VFe4Al3 (space group P4/mmm), Pt substituting for Fe (14-fold site), 1 in 16 by PBEsol => lattice parameter along the a axis 2.850 Å, c-axis length 11.41 Å, average bond length at the dopant site (14 nearest neighbors) 2.676 Å, per-atom volume change ΔV/V$_{0}$ 1.537 %
rocksalt scandium monoselenide (space group Fm$\bar{3}$m) by BEEF-vdW => near-Fermi-level density of states (DOS, window half-width ≈ 0.2 eV) 0.659 states/eV per atom, average Fermi velocity 6.107 10⁵ m/s
tetragonal PtCo$_{3}$ (space group I4/mmm) by PBEsol => lowest q = 0 optical phonon frequency ν$_{opt}$ (minus sign if imaginary) 100.3 cm^-1
LaAu2GaSi (space group P4/nmm), neutral Ga-on-La antisite, 40-atom cell by r²SCAN => near-Fermi-level density of states (DOS, window half-width ≈ 0.4 eV) 0.376 states/eV per atom
trigonal Ni$_{2}$LaMgAs$_{2}$ (space group P$\bar{3}$m1) by r2SCAN+rVV10 => near-Fermi-level density of states (DOS, window half-width ≈ 0.2 eV) 0.481 states/eV per atom
orthorhombic Al$_{2}$InN$_{3}$ (space group Imm2), H$_\text{i}^{0}$, 54-atom cell, from the pure elements by r2SCAN+D4 => formation energy E$_{f}$ 2.04 eV
AuZn2Ga (space group P4/mmm), (110) surface, 12.3 Å film by LDA => near-Fermi-level density of states (DOS, window half-width ≈ 0.2 eV) 0.264 states/eV per atom
tetragonal NiHf$_{2}$ (space group I4/mcm), (1 0 0) surface, 9.5 Å film by r²SCAN => mean distance to the closest neighbouring atom 2.616 Å, separation of the film's two opposite outermost atomic planes 8.074 Å, closest atom–atom distance 2.510 Å
6H-FeBaO$_{3}$ (space group P6$_{3}$/mmc), As$_\text{Fe}$ (site 2 of 2), 1 in 6 by optB88-vdW (remark: doubtful: it includes the strain energy of another functional's geometry) => energy of substitution 1.14 eV
ordered GaTe$_{0.5}$S$_{0.5}$, 2D slab by PBEsol (remark: doubtful) => VBM depth below vacuum 4.81 eV
tetragonal In$_{2}$Ni$_{6}$C (space group P4/mmm), V$_\text{Ni}^{0}$ (13-fold site), 36-atom cell, from the pure elements by MACE-MPA-0 (machine-learned potential) => formation energy E$_{f}$ 1.04 eV
monoclinic BiFeSc$_{4}$ (space group C2/c), (0 0 1) surface, 5.2 Å film by PBEsol => surface energy per unit area 1.31 J m⁻²
hexagonal Pt$_{3}$Ru$_{3}$MoTa (space group P$\bar{6}$m2), Fe$_\text{Ru}$, 1 in 9 by PBEsol => energy of substitution 0.33 eV
monoclinic InAlCo$_{12}$Fe$_{10}$ (space group C2/m) by r²SCAN => ρ$_{calc}$ 8.286 g cm⁻³, mean distance to the closest neighbouring atom 2.425 Å, lattice parameter along the a axis 7.015 Å, b 12.15 Å, c-axis length 7.026 Å, cell angle beta (conventional cell) 109.6 °
Co2AgCu (space group I4/mmm) by MACE-MPA-0 (machine-learned potential) => incompressibility 146 GPa
CuNi$_{2}$Sb, (110)-oriented slab, about 10 Å thick by PBEsol => near-Fermi-level density of states (DOS, window half-width ≈ 0.2 eV) 0.611 states/eV per atom